Calculated properties

Within DFT (r2SCAN), LaRhGa4Ge2 [P4/mmm, tetragonal] is found to have a spread of the SC gap Δ(k) over the FS (r2SCAN, incl. any SOC correction) of 23 %, a defect-free London length λL calculated with r2SCAN, including the spin-orbit correction if any of 68 nm, a coherence length ξ of the defect-free superconductor from r2SCAN, with any correction for spin-orbit interaction of 185 nm, a λ × mean-squared phonon energy from r2SCAN (SOC correction included, if any) of 131 meV² and an ω_log (r2SCAN, with any SOC correction) of 9.6 meV.